Within r2SCAN+rVV10, TiIrO₄(110) surface (space group I4₁md) (9.3 Å thick film) is found to have an ionization potential of 6.76 eV.
dibarium silicate(010) surface (space group P2₁/m) (8.5 Å thick film) was studied in r2SCAN+D4, where its ionization potential equals 5.46 eV.